First-principles data

1. initially bare Si(100), with buckled dimers (p(2×2)), after adsorbing 0.8 S per nm², removal of one surface atom as Si(g), 1.18 nm² cell: rev-vdW-DF2//r2SCAN+rVV10 (remark: not checked against measurements; an upper bound) removal energy at the easiest site found, with any ligands taken from the surface 4.51 eV
2. partially Br-substituted Ge(110):H (one H per top Ge atom, 4.4 H nm⁻² exchanged for Br), removal of one surface atom as GeBr(g), 1.36 nm² cell: r2SCAN+rVV10 (remark: not checked against measurements; an upper bound) removal energy at the easiest site found, with any ligands taken from the surface 4.46 eV